First-principles data

α-cristobalite SiO2(101) with 4.9 single silanols per nm², band of the Ru-C stretch of CH bonded to two C and Ru (mixed with the skeletal bend at Ru bonded to five C and two O; skeletal bend at CH bonded to two C and Ru; one mode per cell) at the reacting site after the step O-H* + Ru(EtCp)(dmpd) → O-Ru(EtCp)* + Hdmpd (dmpd = 2,4-dimethylpentadienyl), 1.6 nm² cell by PBEsol (remark: the product may have lower forms) => average bond length for the stretching mode 2.104 angstrom
silicon (001) (clean, 2x1 reconstruction), band of the antisymmetric Ge-H stretch of GeH3 bonded to Ge (2 modes per cell) at the reacting site after the step GeH4(g) → GeH3* + H* (at neighbouring atoms of two dimers in one row (bare Si and bare Ge)), A<sub>cell</sub> = 2.4 nm² by PBEsol (remark: the product may have lower forms) => average bond length for the stretching mode 1.534 angstrom